We ran HSE06 on r²SCAN geometries on shear displacement of 1/2[1-10] across the (111) slip plane in cubic C in #227 (in the shuffle set, with 2×10²⁰ free holes per cm³) (remark: not checked against measurements) and found that its unstable stacking energy, atoms relaxed laterally as well as along the fault normal is 9711 mJ/m².
We ran LDA on r²SCAN geometries on shear displacement of 1/2[1-10] across the (111) slip plane in cubic Si in #227 (in the shuffle set, under 3% compressive strain along the plane's normal, counting the work against that constant stress) (remark: not checked against measurements) and found that its unstable stacking-fault energy, relaxed only along the normal is 1357 mJ/m².
When slip by 1/3[1-100] on (0001) in CdS in P63mc (in the glide set, under 3% compressive strain along the plane's normal, counting the work against that constant stress) is calculated with HSE06 on r²SCAN geometries (remark: not checked against measurements), the unstable stacking-fault energy, relaxed only along the normal is 701 mJ/m² and the generalized stacking fault energy (GSFE) at the end of the slip path, relaxed only normal to the fault plane is 18.6 mJ/m².
We ran PBEsol on r²SCAN geometries on shear displacement of 1/3[-12-10] across the (10-10) slip plane in hexagonal AlN in #186 (between atomic planes 1.78 Å apart, under 2% compressive biaxial strain in the plane) (remark: not checked against measurements) and found that its unstable stacking-fault energy, relaxed only along the normal is 2161 mJ/m².
When shear displacement of 1/2[1-11] across the (110) slip plane in cubic CoAl in #221 (under 3% tensile strain along the plane's normal, counting the work against that constant stress) is calculated with RPBE on r²SCAN geometries (remark: not checked against measurements), the unstable stacking-fault energy, relaxed only along the normal is 1014 mJ/m² and the generalized stacking fault energy (GSFE) at the end of the slip path, relaxed only normal to the fault plane is 952 mJ/m².
When slip along [100] on the (001) plane of cubic NiSi<sub>2</sub> in #225 (between atomic planes 1.35 Å apart) is calculated with r²SCAN (remark: not checked against measurements), the unstable stacking energy, atoms relaxed laterally as well as along the fault normal is 1595 mJ/m² and the fractional slip displacement at the energy maximum, with lateral as well as normal relaxation is 0.38.
We ran LDA on r²SCAN geometries on slip by 1/6[11-2] on (111) in Pd in Fm-3m (under 3% compressive strain along the plane's normal, counting the work against that constant stress) (remark: not checked against measurements) and found that its unstable stacking-fault energy, relaxed only along the normal is 350 mJ/m² and its generalized stacking fault energy (GSFE) at the end of the slip path, relaxed only normal to the fault plane is 222 mJ/m².
When slip by 1/2[1-10] on (110) in TaC in Fm-3m (under 2% tensile biaxial strain in the plane) is calculated with RPBE on r²SCAN geometries (remark: not checked against measurements), the unstable stacking-fault energy, relaxed only along the normal is 1371 mJ/m².
When slip by 1/2[1-11] on (110) in NiAl in Pm-3m (under 3% compressive strain along the plane's normal, counting the work against that constant stress) is calculated with LDA on r²SCAN geometries (remark: not checked against measurements), the unstable stacking-fault energy, relaxed only along the normal is 1107 mJ/m² and the generalized stacking fault energy (GSFE) at the end of the slip path, relaxed only normal to the fault plane is 970 mJ/m².
We ran r²SCAN on slip by 1/3[-12-10] on (10-10) in GaAs in P63mc (between atomic planes 1.15 Å apart, between its closer planes) (remark: not checked against measurements) and found that its unstable stacking energy, atoms relaxed laterally as well as along the fault normal is 1615 mJ/m² and its fractional slip displacement at the energy maximum, with lateral as well as normal relaxation is 0.5.
When shear displacement of 1/2[1-10] across the (111) slip plane in cubic AlSb in #216 (in the shuffle set, under 3% compressive strain along the plane's normal, counting the work against that constant stress) is calculated with PBEsol on r²SCAN geometries (remark: not checked against measurements), the unstable stacking-fault energy, relaxed only along the normal is 789 mJ/m².
When shear displacement of 1/2[1-11] across the (110) slip plane in cubic RuTi in #221 is calculated with PBEsol on r²SCAN geometries (remark: not checked against measurements), the unstable stacking energy, atoms relaxed laterally as well as along the fault normal is 1646 mJ/m².
When slip by 1/6[11-2] on (111) in AlP in F-43m (in the glide set) is calculated with r²SCAN (remark: not checked against measurements), the unstable stacking-fault energy, relaxed only along the normal is 1472 mJ/m², the normalised shear displacement at the peak of the γ-line, out-of-plane relaxation only is 0.5, the maximum restoring stress, relaxation along the plane normal only is 21.42 GPa and the generalized stacking fault energy (GSFE) at the end of the slip path, relaxed only normal to the fault plane is 22.2 mJ/m².
We ran PBEsol on r²SCAN geometries on shear displacement of 1/3[-1-123] across the (11-22) slip plane in hexagonal Re in #194 (remark: not checked against measurements) and found that its unstable stacking-fault energy, relaxed only along the normal is 3056 mJ/m².
We ran PBEsol on r²SCAN geometries on shear displacement of 1/3[-12-10] across the (10-10) slip plane in hexagonal Ru in #194 (under 2% compressive biaxial strain in the plane) (remark: not checked against measurements) and found that its unstable stacking energy, atoms relaxed laterally as well as along the fault normal is 1094 mJ/m².
We ran PBEsol on r²SCAN geometries on shear displacement of 1/2[1-10] across the (110) slip plane in cubic TiN in #225 (under 2% tensile biaxial strain in the plane) (remark: not checked against measurements) and found that its unstable stacking-fault energy, relaxed only along the normal is 1420 mJ/m².